DFT results

We ran r²SCAN shifted to the HSE06 gap with spin–orbit coupling on Tl3Bi2ScTe6 [C2/m] and found that its calculated onset above band gap is 0.39 eV, its onset of direct absorption at 10 per μm is 1.28 eV, its direct absorption at 589 nm is 62 per μm and its efficiency of an ideal solar cell 0.5 μm thick by direct absorption is 3.2 %. When Ca<sub>2</sub>ZnHfS<sub>5</sub> [Cmc2<sub>1</sub>, no. 36] is calculated with r²SCAN, the electron mass (along a) is 0.21 m_e, the electron mass (along c) is 1.3 m_e and the electron mass (along b) is 4.8 m_e. When LaMgGa<sub>4</sub> [P6/mmm, no. 191] is calculated with r²SCAN, the wavelength (dip in reflectance) is 480 nm and the reflectance (dip in reflectance) is 57 %. When LaAgAu [Pmma, no. 51] is calculated with r²SCAN, the mean Bader basin volume (La) is 22.6 Å³, the mean Bader basin volume (Ag) is 25.1 Å³ and the mean Bader basin volume (Au) is 26.1 Å³. When TiFe2Pt9 [P4/mmm] is calculated with r²SCAN, the states at Fermi level with spin-orbit coupling is 0.61 per eV per atom and the cohesive energy with spin-orbit coupling is 5.51 eV/atom. When CoLiCs₂O₄ [No. 70] is calculated with r²SCAN+U, the mean Bader basin volume (Cs) is 35.3 Å³, the mean Bader basin volume (Li) is 2.8 Å³, the mean Bader basin volume (Co) is 9.1 Å³ and the mean Bader basin volume (O) is 18.6 Å³. When Au<sub>2</sub>RhIn [P4/mmm, no. 123] is calculated with r²SCAN, the states at the Fermi level is 0.22 per eV per atom. We ran r²SCAN on imiterite Ag<sub>2</sub>HgS<sub>2</sub> and found that its electron mass (at 3° from c) is 0.14 m_e, its electron mass (along b) is 0.19 m_e and its electron mass (at 3° from the normal to the bc plane) is 0.28 m_e. When Sr2Pt4AlSi3 [P-4m2] is calculated with r²SCAN, the unscreened plasma energy of free electrons is 4.48 eV, the least unscreened plasma energy over polarisations is 2.82 eV, the lowest plasmon is 15.39 eV, the plasmonic quality −ε1/ε2 at 633 nm is 0.72, the sunlight absorbed by an opaque piece is 35 % and the daylight through a 10 nm film is 39 %. When Cs2TlLuF6 [Fm-3m] is calculated with r²SCAN, the field gradient Vzz (Cs) is 0.00 ×10²¹ V/m², the field gradient Vzz (Tl) is 0.00 ×10²¹ V/m², the field gradient Vzz (Lu) is 0.00 ×10²¹ V/m², the field gradient Vzz (F) is 1.39 ×10²¹ V/m² and the field gradient's asymmetry (F) is 0.00. When Cs<sub>2</sub>RbGaSb<sub>2</sub> [Ibam, no. 72] is calculated with r²SCAN+rVV10, the mean Bader charge (Cs) is 0.69 e, the mean Bader charge (Rb) is 0.69 e, the mean Bader charge (Ga) is 0.27 e and the mean Bader charge (Sb) is -1.18 e. We ran HSE06 on Zn<sub>2</sub>Fe<sub>2</sub>OTe<sub>3</sub> [P-4m2, no. 115] and found that its calculated band gap is 1.37 eV.